DFT results

Within MACE-MPA-0 (machine-learned potential), trigonal MgLuPt₂Al₂ [P3̄m1] is found to have a modulus of rigidity (Hill average) of 40.47 GPa, an E_Hill of 107.1 GPa, a C11 of 199.6 GPa, a C12 of 102.3 GPa, a C13 of 57.53 GPa and a C33 of 120.9 GPa.